a-InGaZnO4 at a low density of 5.53 g/cm³, O atom (bonded to 2 In, 1 Ga and 1 Zn; 2.27 Å from the defect) at interstitial H (charge -1; as a hydroxyl; nearest metals Zn at 2.4 Å, Ga at 2.5 Å, In at 2.5 Å, In at 2.8 Å and Ga at 3.2 Å) / r2SCAN (remark: such values missed their lab check; a learned potential made the glass; metals trap two of the electrons, and in HSE06 such forms are almost never as stable as charge +1; includes a lasting rearrangement of the glass) / ¹⁷O QCC (C_Q): 3.40 MHz / asymmetry parameter of the nuclear quadrupole interaction: 0.75